First-principles data

Task: estimate the HSE06 result for N₂O₃Zr₈(110) surface (C2/m) (d_slab = 16.4 Å).
Answer: calculated E_g 0.0 eV

Task: estimate the r²SCAN result for CaP₄Pd₄Sr₃ (Pmm2).
Answer: Debye temperature Θ_D from the average sound velocity 306.9 K

Q: What does r²SCAN give for the Cd_Mg defect in BiCLa₂Mg (P4/mmm) (site fraction 1/6)?
A: The ΔE_sub is 0.4 eV.

Q: What does PET-OMAD-S (machine-learned potential) give for CdHg₂Se₂Te₃Zn₂ (Cm)?
A: The bulk modulus B_0 is 47 GPa.